Computed values

crystal	space group	method	result
V2LuLaO8	I-4m2	PET-MAD-S 1.6 (machine-learned potential)	bulk elastic modulus 117 GPa
ordered HgS0.6Te0.4	R3m	PBE	lowest Γ-point phonon frequency excluding acoustic modes (imaginary reported as negative) 13.55 1/cm